According to r²SCAN+rVV10, CdB2O4 in #15 has a cell volume per atom of 10 Å3/atom. According to DFT (PBE), LuNi4In in #216 has a total magnetic moment per atom of 0.0 Bohr magnetons per atom. According to DFT (r2SCAN), SrLa2Se4 in I-42d has a calculated density of 5.87 g/cm³, a decomposition energy ΔE_d (compound minus competing phases) of -6 meV atom⁻¹ and a cohesive energy (E_coh) of 5.19 eV/atom. According to r²SCAN+U, CsFeGeO4 in #150 has a largest atomic magnetic moment of 3.64 Bohr magnetons, a magnetisation μ_0M of 0.00 T and a magnetic energy difference ΔE = E_other − E_FM (lowest-energy other order) of -303 meV per magnetic atom. At the DFT (PBEsol) level, Tm2TeS2 in Immm shows a ΔH_f of -1.9 eV/atom. According to hybrid DFT (HSE06), TlPbBrCl2 in #63 has a calculated smallest direct gap of 3.53 eV. According to DFT (r2SCAN), Ni3Si in #225 has a calculated density of 8.09 g/cm³, a cohesive energy (E_coh) of 5.01 eV/atom and a density of states at the Fermi level of 0.631 per eV per atom. In experiments on Ni3Si (cubic, Pm-3m), the density is 7.87 g/cm³ (calculated from X-ray lattice constants). At the DFT (r2SCAN) level, EuFe2Si2 in #139 shows a rigidity modulus of 60.2 GPa and an elastic modulus (E) of 150 GPa. According to DFT (r2SCAN), V6Co5Ge5 in I-4 has a ΔH_f of -0.3 eV/atom. According to r²SCAN+U, CoCrO3 in R-3 has a calculated density of 5.79 g/cm³ and a decomposition energy ΔE_d (compound minus competing phases) of 60 meV atom⁻¹. At the hybrid DFT (HSE06) level, TiSiO4 in #186 shows a calculated VBM–CBM gap of 5.8 eV. At the DFT (r2SCAN) level, Cs2KSbBr6 in #225 shows an ε_∞ (r2SCAN) of 3.16. At the DFT (PBE) level, TlIn3Cl4 in #221 shows a cell volume per atom of 34 Å3/atom. According to r²SCAN+U, Sr2MnCrO6 in #123 has a cell volume per atom of 11 Å3/atom. At the hybrid DFT (HSE06) level, Mg3O(CN2)2 in #160 shows a calculated VBM–CBM gap of 4.0 eV. At the DFT (PBE) level, ThUN2 in #166 shows a largest atomic magnetic moment of 1.11 Bohr magnetons, a magnetisation μ_0M of 0.00 T, an absolute DOS spin polarization at E_F of 0.0 % and a magnetic energy difference ΔE = E_other − E_FM (lowest-energy other order) of -3 meV per magnetic atom. According to hybrid DFT (HSE06), PbHgTe2 in #62 has a calculated VBM–CBM gap of 1.3 eV. At the r²SCAN+rVV10 with independent particles and HSE06's gap, at 589 nm level, LiLuBr2Cl2 in P2/c (gap: HSE06, wavelength: 589, thickness: 500) shows a n at 589 nm (for ħω < direct E_g) of 1.87 and a birefringence at 589 nm (if below the direct band gap) of 0.068. According to DFT (PBE), LaCo2B2 in I4/mmm has a calculated density of 6.96 g/cm³, a decomposition energy ΔE_d (compound minus competing phases) of -51 meV atom⁻¹, a cohesive energy (E_coh) of 5.84 eV/atom and a density of states at the Fermi level of 0.44 per eV per atom. According to DFT (r2SCAN), NaSrFe2O6 in #123 has a calculated density of 4.96 g/cm³, a decomposition energy ΔE_d (compound minus competing phases) of 74 meV atom⁻¹, a cohesive energy (E_coh) of 4.74 eV/atom and a density of states at the Fermi level of 0.26 per eV per atom. According to r²SCAN+D4, Lu2Te3 in #70 has a calculated density of 7.41 g/cm³. Experimentally, it has a density of 7.8 g/cm³. At the DFT (r2SCAN) level, NiPdSi in #62 shows a total magnetic moment per atom of 0.0 Bohr magnetons per atom. At the DFT (r2SCAN) level, Ba2SrPb2O7 in #36 shows an ε_∞ (r2SCAN) of 5.07. According to DFT (r2SCAN), Gd2Ir3Ga in #166 has a calculated density of 14.75 g/cm³, a decomposition energy ΔE_d (compound minus competing phases) of 5 meV atom⁻¹, a cohesive energy (E_coh) of 6.23 eV/atom and a density of states at the Fermi level of 0.50 per eV per atom.